First-principles data

formula, space group, case, observed, method, remark, result
monoclinic Bi₂SSb₂SeTe₄, Cm, "sheet, 2 layers", -, PBE+D3(BJ), doubtful, conduction band minimum below the vacuum level 5.21 eV
bcc Fe, Im-3m, "(111) surface, 12.2 Å film", Fe (Im-3m): mean surface energy = 2.1 J/m² (generally measured just below the melting point), CHGNet 0.3.0 (machine-learned potential), -, surface energy σ 1.72 J m⁻²
Ba2ScNbO6, P4/mmm, -, -, revPBE, -, calculated energy gap 0.54 eV
rock-salt NZr(0 0 1) slab, -, 6.8 Å film, -, PBE+rVV10L, -, density of states N(E) averaged over approximately EF ± 0.2 eV 0.335 states/eV per atom
zinc-blende GaAs, F-43m, "(110) surface, 22.0 Å film", "electron affinity = 4.07 eV (single crystal, (110) face, photoelectric threshold minus gap)", PBE+D3(BJ), -, conduction band minimum below the vacuum level 4.12 eV
NbSi2, P3212, "neutral Si vacancy, 27-atom cell", -, r²SCAN, -, density of states N(E) averaged over approximately EF ± 0.4 eV 0.331 states/eV per atom
Si₂W, -, "(001) film, about 8 Å thick, with Ge for the outermost Si", -, PBE, -, E_vac − EF 4.50 eV
orthorhombic GaLiS₂(0 1 0) slab, -, 15.8 Å film, bulk GaLiS2 (Pna21): band gap = 4.15 eV, optB88-vdW, -, calculated energy gap 2.82 eV
Chevrel-phase Mo₆S₈Sn, -, "neutral Sn_Mo, 30-atom cell, from the pure elements", -, r²SCAN, doubtful: it includes the strain energy of another functional's geometry, ΔEf 2.94 eV
2H-S₂W, -, "sheet, 2 layers", -, rev-vdW-DF2, -, nearest-neighbor distance averaged over all atoms 2.417 Å; thickness d from the bottommost to the topmost atom 9.386 Å; average interlayer spacing 6.230 Å
tetragonal GeO₄Si(1 0 0) slab, P4̄2₁m, 6.5 Å film, -, LDA, -, conduction band minimum below the vacuum level 5.93 eV
Al3PAs2, P3m1, "neutral P vacancy, under +1.2% of biaxial strain in the (0001) plane ({111} on the underlying cubic axes), 24-atom cell", -, LDA, "doubtful: the moment doesn't fit the electron count, so bands are partly filled on this k-mesh", total magnetic moment per cell 0.764 μB; maximum local spin moment 0.045 μB